Computed values

Formula & Space group & Theory & Calculated bandgap [eV] \\
\hline
FrMg4P3 & P4/mmm & DFT-HSE06 & 2.0 \\